Simulation summary

According to DFT (r2SCAN), Cs3Rb2KF6 in C2/m has an average QTAIM charge of Cs of 0.89 e, an average QTAIM charge of Rb of 0.88 e, an average QTAIM charge of K of 0.88 e and an average QTAIM charge of F of -0.89 e. According to DFT (r2SCAN), BaPd2Ag in R-3m has an unscreened free-electron (Drude) plasma energy of 5.12 eV, a lowest unscreened intraband plasma energy over electric-field directions of 2.63 eV, a lowest plasmon energy of 6.14 eV, a fraction of incident sunlight absorbed by an opaque specimen of 48 %, a fraction of daylight transmitted by a 10-nm-thick film of 44 % and a spectral width of the hyperbolic regime of 0.40 eV.